DFT results

Crystal & Symmetry & Case & Theory & Remark & Result \\
\hline
chalcopyrite MgSiAs2 & I-42d & - & RPBE & −0.17 eV on another face & H adsorption energy (RPBE) 0.13 eV \\
Zr$_2$TiC$_3$ & P$\bar{3}$m1, No. 164 & (10$\bar{1}$2) surface plane & RPBE & - & H adsorption energy (RPBE) -0.60 eV \\
Ti$_3$Se$_4$ & P6$_3$/m, No. 176 & (11$\bar{2}$0) surface plane, slab: large & RPBE & - & H adsorption energy (RPBE) -0.54 eV; N adsorption energy (RPBE) -1.23 eV; difference in energy of adsorption (H minus N) at the GGA-RPBE level 0.69 eV \\
Ti$_4$NiAg & P4/mmm, No. 123 & (001) surface plane & RPBE & - & H adsorption energy (RPBE) -0.69 eV \\
Zr3Cu4Ge2 & P-62m & - & RPBE & - & H adsorption energy (RPBE) -0.752 eV; RPBE adsorption energy of CO -2.16 eV; difference in adsorption energy (H minus CO) calculated with the RPBE functional 1.40 eV \\
orthorhombic Fe3B & Pnma & (011) surface & RPBE & - & H adsorption energy (RPBE) -0.62 eV; S adsorption energy (RPBE) -1.80 eV; difference in energy of adsorption (H minus S) at the GGA-RPBE level 1.18 eV \\
FeIr$_8$ & I4/mmm, No. 139 & (301) surface plane & RPBE & - & H adsorption energy (RPBE) -0.41 eV; O adsorption energy (RPBE) 0.57 eV; difference in energy of adsorption (H minus O) at the GGA-RPBE level -0.98 eV \\
TiCoP & Pnma, No. 62 & (210) surface plane & RPBE & - & H adsorption energy (RPBE) -0.83 eV; RPBE adsorption energy of OH -0.82 eV; difference in adsorption energy (H minus OH) calculated with the RPBE functional -0.01 eV \\
Cr$_4$Al & I4/m, No. 87 & (121) surface plane, slab: large & RPBE & - & H adsorption energy (RPBE) -0.80 eV; RPBE adsorption energy of OH -1.313 eV; difference in adsorption energy (H minus OH) calculated with the RPBE functional 0.51 eV \\
Zr$_2$TaGe$_2$ & P4/mbm, No. 127 & (211) surface plane & RPBE & - & H adsorption energy (RPBE) -1.201 eV \\
TaNi$_9$Ge$_2$ & P4/mmm, No. 123 & (113) surface plane & RPBE & - & H adsorption energy (RPBE) -0.74 eV; O adsorption energy (RPBE) -0.94 eV; difference in energy of adsorption (H minus O) at the GGA-RPBE level 0.21 eV \\
Cs$_3$PbSb$_3$ & Cm, No. 8 & (010) surface plane & RPBE & relaxed again to a volume 14% larger than its try's & H adsorption energy (RPBE) -0.05 eV; RPBE adsorption energy of OH -0.19 eV; difference in adsorption energy (H minus OH) calculated with the RPBE functional 0.13 eV \\